Calculations on SiH4 on Co/Si-terminated CoSi(100) with 4.3 preadsorbed PF3 per nm² (A = 1.17 nm²) with RPBE//rev-vdW-DF2 (remark: the same calculation in rev-vdW-DF2 missed its lab check on clean surfaces) yield an adsorption energy E_ads (negative = bound) of -0.22 eV. With optB88-vdW//rev-vdW-DF2, we obtain for Ni(Me-amd)2 adsorbed on Ni/Si-terminated NiSi(111) precovered with 5.2 Cl per nm² (1.54 nm² cell, Me-amd: N,N'-dimethylacetamidinate) (remark: the same calculation in rev-vdW-DF2 missed its lab check on clean surfaces; the layer rearranges into a higher form than its reference, and a lower one may exist; the search may have missed a lower arrangement of the layer) an adsorption energy E_ads (negative = bound) of -4.04 eV and an adsorption energy difference from the bare surface (positive if weaker) of 0.92 eV. Calculations on Al(iPr-amd)(CH3)2 adsorbed on Al/Cu-terminated θ-CuAl2(101) (iPr-amd: N,N'-diisopropylacetamidinate) with r²SCAN+rVV10//rev-vdW-DF2 (remark: the same calculation in rev-vdW-DF2 missed its lab check) yield an adsorption energy E_ads (negative = bound) of -1.15 eV and a reaction energy to form it from solid aluminum and gaseous CH4, NH3 and H2 of 6.50 eV. Calculations on InMe3 adsorbed on α-cristobalite SiO2(101) with 4.9 NH2 per nm² (molecularly adsorbed at 0.61 per nm²) with rev-vdW-DF2//r²SCAN+rVV10 (remark: not checked against measurements; the surface is metastable, as it has a lower form) yield an adsorption energy (negative if bound) of -0.97 eV. Calculations on Ir(C2H4)2(acac) adsorbed on Ir(211) precovered with 1.6 acac per nm² (1.82 nm² cell, acac: acetylacetonate) with RPBE//rev-vdW-DF2 (remark: the same calculation in rev-vdW-DF2 missed its lab check on clean surfaces; the layer has a lower arrangement that the search missed; the search may have missed a lower arrangement of the layer) yield an adsorption energy E_ads (negative = bound) of 0.26 eV. Calculations on Mo(N(CH3)2)4 adsorbed on Mo(321) precovered with 3.0 N(CH3)2 per nm² (A = 1.67 nm²) with optB88-vdW//rev-vdW-DF2 (remark: the same calculation in rev-vdW-DF2 missed its lab check on clean surfaces) yield an adsorption energy E_ads (negative = bound) of -2.09 eV. Calculations on SiMe3(OMe) adsorbed on bare monoclinic HfO2(-111) (molecularly adsorbed at 0.76 per nm²) with ωB97M-V//r²SCAN+rVV10 (remark: not checked against measurements) yield an adsorption energy (negative if bound) of -1.48 eV. Calculations on XeF2 adsorbed on bare rutile TiO2(110) (coverage 0.87 per nm², intact) with rev-vdW-DF2//r²SCAN+rVV10 (remark: not checked against measurements; depends on the slab's thickness; at best metastable, as a reacted form is lower in r2SCAN+rVV10) yield an adsorption energy (negative if bound) of -0.76 eV. Calculations on Co(CO)4 adsorbed on Al/Co-terminated CoAl(110) precovered with 4.4 H per nm² (0.91 nm² cell) with rev-vdW-DF2 (remark: this method missed its lab check on clean surfaces; it may split as it lands) yield an adsorption energy E_ads (negative = bound) of -3.80 eV. With optB88-vdW//rev-vdW-DF2, we obtain for O2 adsorbed on Ru(0001) precovered with 3.1 Me-amd per nm² (1.59 nm² cell, Me-amd: N,N'-dimethylacetamidinate) (remark: the same calculation in rev-vdW-DF2 missed its lab check on clean surfaces) an adsorption energy E_ads (negative = bound) of -2.64 eV. Calculations on Al(CH3CH(CH2)CH3)3 adsorbed on Al/Sc-terminated Al3Sc(111) precovered with 6.9 Cl per nm² (A = 2.03 nm²) with RPBE//rev-vdW-DF2 (remark: the same calculation in rev-vdW-DF2 missed its lab check on clean surfaces) yield an adsorption energy E_ads (negative = bound) of 0.86 eV. Calculations on Zr(NEtMe)4 adsorbed on hydroxylated wurtzite ZnO(0001), with 5.6 bridging OH per nm² (molecularly adsorbed at 0.69 per nm²) with ωB97M-V//r²SCAN+rVV10 (remark: not checked against measurements; partly dissociated, with a bond stretched by over 18%; the slab has an unscreened polarization field; a bond of the surface opens) yield an adsorption energy (negative if bound) of -2.98 eV. Calculations on SiH3(NMe2) adsorbed on zinc-blende ZnS(110), with one H2S for each top Zn, a third of them split into SH and H (molecularly adsorbed at 0.82 per nm²) with HSE06-D3//r²SCAN+rVV10 (remark: not checked against measurements; the surface is metastable, as it has a lower form; at best metastable, as a reacted form is lower in r2SCAN+rVV10) yield an adsorption energy (negative if bound) of -0.60 eV. With optB88-vdW//rev-vdW-DF2, we obtain for SiCl4 adsorbed on Si-terminated CoSi2(111) precovered with 16.1 Si per nm² (1.12 nm² cell) (remark: the same calculation in rev-vdW-DF2 missed its lab check on clean surfaces) an adsorption energy E_ads (negative = bound) of -0.48 eV and an adsorption energy difference from the bare surface (positive if weaker) of 0.03 eV. With RPBE//rev-vdW-DF2, we obtain for Rh(C2H4)2(2,4-pentanedionate) adsorbed on Rh(111) with a precoverage of 7.6 O per nm² (1.57 nm² cell, acac: acetylacetonate) (remark: the same calculation in rev-vdW-DF2 missed its lab check on clean surfaces; the layer has a lower arrangement that the search missed) an adsorption energy E_ads (negative = bound) of 0.47 eV. Calculations on EtSH adsorbed on bare tetragonal SrTiO3(001), SrO-ended (molecularly adsorbed at 0.83 per nm²) with HSE06-D3//r²SCAN+rVV10 (remark: not checked against measurements; the real surface's reconstruction is left out; at best metastable, as a reacted form is lower in r2SCAN+rVV10) yield an adsorption energy (negative if bound) of -0.83 eV. Calculations on NiCl2 at Ni-terminated Ni2Si(100) (δ phase, b < a < c axis convention) precovered by 7.6 CH3 per nm² (A = 1.05 nm²) with r²SCAN+rVV10//rev-vdW-DF2 (remark: the same calculation in rev-vdW-DF2 missed its lab check on clean surfaces; the search may have missed a lower arrangement of the layer) yield an adsorption energy E_ads (negative = bound) of -1.33 eV and an adsorption energy difference from the bare surface (positive if weaker) of 2.37 eV. With r²SCAN+rVV10//rev-vdW-DF2, we obtain for the CH3 adsorbate on the IrAl(110) slab with mixed Al–Ir termination and a pre-existing Al adlayer of 3.9 atoms/nm² (A = 1.02 nm²) (remark: the same calculation in rev-vdW-DF2 missed its lab check on clean surfaces) an adsorption energy E_ads (negative = bound) of -2.97 eV and an adsorption energy difference from the bare surface (positive if weaker) of -1.04 eV. Calculations on SiHCl3 adsorbed at 4.0 N(CH3)2 nm⁻² precoverage on the Si-terminated tetragonal WSi2(112) surface (A = 1.24 nm²) with rev-vdW-DF2 (remark: this method missed its lab check on clean surfaces) yield an adsorption energy E_ads (negative = bound) of -0.36 eV and an adsorption energy difference from the bare surface (positive if weaker) of 0.03 eV. Calculations on F2 on the GaN(0001) surface with 3/4 ML OH and 1/4 ML H2O on the top Ga atoms (molecularly adsorbed at 0.95 per nm²) with r²SCAN+rVV10 (remark: not checked against measurements; the slab has an unscreened polarization field; the surface is metastable, as it has a lower form; at best metastable, as a reacted form is lower in r2SCAN+rVV10) yield an adsorption energy (negative if bound) of -0.32 eV. Calculations on H2O2 adsorbed on fluorinated bixbyite Y2O3(111) with 3.1 bridging F per nm² (molecularly adsorbed at 0.52 per nm²) with r²SCAN+rVV10 (remark: not checked against measurements; at best metastable, as a reacted form is lower in r2SCAN+rVV10) yield an adsorption energy (negative if bound) of -1.36 eV. With rev-vdW-DF2, we obtain for HfCp(NMe2)3 adsorbed on bare C54-TiSi2(001) (molecularly adsorbed at 0.64 per nm²) (remark: not checked against measurements; partly dissociated, with a bond stretched by over 18%; the thin slab distorts; the surface is metastable, as it has a lower form; at best metastable, as a reacted form is lower in r2SCAN+rVV10) an adsorption energy (negative if bound) of -2.13 eV. With r²SCAN+rVV10//rev-vdW-DF2, we obtain for Al(C2H5)3 adsorbed on Al-terminated γ-TiAl(110) precovered with 6.6 C2H5 per nm² (A = 1.37 nm²) (remark: the same calculation in rev-vdW-DF2 missed its lab check on clean surfaces; the surface itself rearranges; an adsorbed state may be short-lived; may include a further rebuilding of the surface; the slab's lower magnetic state isn't used) an adsorption energy E_ads (negative = bound) of -0.69 eV. Calculations on SiH(NMe2)3 adsorbed on hydroxylated bixbyite In2O3(111), with 3.4 bridging OH per nm² (molecularly adsorbed at 0.56 per nm²) with r²SCAN+rVV10 (remark: not checked against measurements; at best metastable, as a reacted form is lower in r2SCAN+rVV10) yield an adsorption energy (negative if bound) of -1.22 eV.